Computed values

* V_C near the interface of SiO2 on polar 4H-SiC surfaces (interface model 3), 0.7 Å into the 4H-SiC from interface 2, the C face, (000-1), of 4H-SiC against SiO2, at a site bonded to 4 Si: TASK (remark: one site in one model; a metastable level in HSE06; the same calculation in HSE06 missed its lab check) (-1/-2) charge transition level above the VBM of 4H-SiC 2.72 eV